cyclo[CH(SiI2)CHCHCHCH] adsorbed on Co/Si-terminated CoSi(100); rev-vdW-DF2 (remark: a bond is so stretched that an adsorbate may be little more than its pieces); shortest bond from adsorbate I to surface Co: 2.64 Å; shortest bond from adsorbate I to surface Si: 2.85 Å; shortest bond from adsorbate Si to surface Co: 2.26 Å; shortest bond from adsorbate Si to surface Si: 2.70 Å; shortest bond from adsorbate C to surface Si: 1.97 Å; shortest bond from adsorbate C to surface Co: 2.03 Å